DFT results

With DFT-HSE06, we obtain for LiLa2MoO6 in P21/c an electronic permittivity of 4.67, a refractive index of 2.16, a birefringence of 0.068, a reflectance below the gap of 0.135 and an electronic polarisability of 16.6 Å³ per formula unit.

With DFT-r2SCAN, we obtain for SrPdP2O7 in Imma (remark: has imaginary modes) an electronic permittivity of 3.20, a refractive index of 1.79, a birefringence of 0.063, a reflectance below the gap of 0.080, an electronic polarisability of 15.1 Å³ per formula unit and a highest polar longitudinal frequency of 1262 cm-1.

With DFT-HSE06, we obtain for triclinic Ca2ZrTiGe2O10 in P-1 an electronic permittivity of 3.69, a refractive index of 1.92, a birefringence of 0.123, a reflectance below the gap of 0.099 and an electronic polarisability of 22.8 Å³ per formula unit.

Calculations on monoclinic Cu2SiTe3 in Cc with r²SCAN and r²SCAN+rVV10 yield an electronic permittivity of 14.4, an ionic permittivity of 1.22, a refractive index of 3.80, a birefringence of 0.378, a reflectance below the gap of 0.340 and an electronic polarisability of 30.0 Å³ per formula unit.

With DFT-r2SCAN, we obtain for trigonal SrCa(SO4)2 in P-3m1 (remark: has imaginary modes) an electronic permittivity of 2.40, a refractive index of 1.55, a birefringence of 0.014, a reflectance below the gap of 0.047, an electronic polarisability of 13.5 Å³ per formula unit and a highest polar longitudinal frequency of 1226 cm-1.

Calculations on monoclinic CsNdP4O12 in P2_1 with DFT-HSE06 yield an electronic permittivity of 2.38, a refractive index of 1.54, a birefringence of 0.006, a reflectance below the gap of 0.046 and an electronic polarisability of 21.7 Å³ per formula unit.

Calculations on Na3Y(BO3)2 in P21/c with DFT-r2SCAN yield an electronic permittivity of 2.64, an ionic permittivity of 6.45, a refractive index of 1.63, a birefringence of 0.028, a reflectance below the gap of 0.057 and an electronic polarisability of 12.2 Å³ per formula unit.

Calculations on orthorhombic CsZnPO4 in Pnma with DFT-r2SCAN (remark: has imaginary modes) yield an electronic permittivity of 2.59, a refractive index of 1.61, a birefringence of 0.011, a reflectance below the gap of 0.054, an electronic polarisability of 9.76 Å³ per formula unit and a highest polar longitudinal frequency of 1185 cm-1.

Calculations on monoclinic Li2In2GeS6 in Cc with DFT-HSE06 yield an electronic permittivity of 4.65, a refractive index of 2.16, a birefringence of 0.138, a reflectance below the gap of 0.134 and an electronic polarisability of 33.1 Å³ per formula unit.

With DFT-HSE06, we obtain for rhombohedral Ag3BO3 in R-3c an electronic permittivity of 4.43, a refractive index of 2.11, a birefringence of 0.135, a reflectance below the gap of 0.127 and an electronic polarisability of 12.2 Å³ per formula unit.

With DFT-HSE06, we obtain for orthorhombic SrNb2O4 in Pbcm an electronic permittivity of 7.63, a refractive index of 2.76, a birefringence of 1.108, a reflectance below the gap of 0.219 and an electronic polarisability of 15.4 Å³ per formula unit.

Calculations on KDy2Cl7 in P21/c with DFT-HSE06 yield an electronic permittivity of 2.94, a refractive index of 1.71, a birefringence of 0.085, a reflectance below the gap of 0.069 and an electronic polarisability of 24.9 Å³ per formula unit.